Computed values

| compound | system | theory | remark | quadrupole coupling C_Q of ¹⁷O [MHz] |
|---|---|---|---|---|
| a-InGaZnO₄ (low density, 5.53 g/cc) | O atom (bonded to 1 In, 1 Ga and 2 Zn; 2.88 Å from the defect) at interstitial H (charge -1; as a hydroxyl; nearest metals Zn at 2.3 Å, In at 2.6 Å, Zn at 2.9 Å, In at 2.9 Å and Ga at 2.9 Å) | LAK on r2SCAN geometries | such values missed their lab check; a learned potential made the glass; metals trap two of the electrons, and in HSE06 such forms are almost never as stable as charge +1; the sign means little, as η is near 1 | 3.82 |